DFT results

the Mo₆Ag(010) surface (Fmmm) (film thickness 10.9 Å) was studied in r²SCAN, where its surface energy γ equals 2.6 J/m2.
Within HSE06, a (101)-oriented slab of RuCo₄Al₅ (slab thickness ca. 11 Å, Miller indices {510} in the underlying cubic lattice, Ge substitution at the outermost Al positions) is found to have a magnetic moment of 0.3 μB per atom.
Within PBEsol, ordered Ba₂Sr₀.₂₅Ca₀.₇₅NBi (I4/mmm) is found to have a formation energy of -0.9 eV/atom.
Mg₁₆O₄AsS₁₁ (Cm) was studied in r²SCAN (remark: doubtful), where its calculated max. energy gap near E_F equals 1.713 eV.
A neutral Al interstitial in LaFeAl₁₁ (P1̄) (cell size N_atoms = 26) was studied in WC, where its N(E) within ~0.4 eV of E_F equals 0.456 states/eV per atom.
Within HSE06, FeIr₃Ga₂ (P4/mmm) (remark: doubtful: it includes the strain energy of another functional's geometry) is found to have a formation energy of -0.5 eV/atom.
Ge₂Bi₂Te₅ (R3m) was studied in r2SCAN+rVV10, where its unit-cell parameter a equals 4.261 Å and its lattice constant c equals 54.35 Å.
Within HSE06, a neutral Ti-on-Zr antisite defect in ordered Hf₀.₅Zr₀.₅TiAs (I4mm) (cell size N_atoms = 30) is found to have a N(E) within ~0.4 eV of E_F of 0.423 states/eV per atom.
Within r²SCAN, the Mg₅La₂Sc(100) surface (I4/mmm) (film thickness 10.0 Å) (remark: doubtful: the cells may differ in a second way, such as a distortion that only some of them made, so their differences needn't come from the stated change) is found to have a N(E) within ~0.2 eV of E_F of 0.801 states/eV per atom.
La₃Pd₈Cu (Cm) was studied in r²SCAN, where its unit-cell parameter a equals 9.436 Å, its b-axis length equals 5.448 Å and its lattice constant c equals 9.491 Å.
Within r²SCAN, Sc₂TaBC (C2) is found to have a C–neighbour distance averaged over the 6 closest atoms of 2.285 Å and a B–neighbour distance averaged over the 6 closest atoms of 2.350 Å.
Within r²SCAN, ordered HfAs₀.₅P₀.₅ (P6₃/mmc) is found to have a N(E) within ~0.2 eV of E_F of 0.226 states/eV per atom.
Within HSE12s, the HfMoN₂(100) surface (Pnma) (film thickness 13.6 Å) (remark: doubtful: it includes the strain energy of another functional's geometry) is found to have a surface energy γ of 3.4 J/m2.
Within r²SCAN, As replacing S (site 3 of 5) in Mg₃Cd₃S₅Te (Cm) (1 in every 15 substituted) is found to have a unit-cell parameter a of 15.62 Å, a b-axis length of 4.103 Å, a lattice constant c of 9.979 Å, a ⟨d⟩ from the doped site to its 4 NNs of 2.587 Å and a volumetric strain based on volume per atom of 0.672 %.
the CsScS₂(112̄0) surface (R3m) (film thickness 13.4 Å) was studied in r²SCAN, where its surface energy γ equals 0.4 J/m2.
Within TM, the (100) surface of LaGa2Al4 (Cmmm) (8.5 Å film) is found to have an E_vac − E_F of 4.0 eV.